{"compound": "UPdRbS3", "space_group": "Cmcm", "method": "r2SCAN+rVV10", "splitting between the top valence band and the next same-spin band [eV]": 0.00}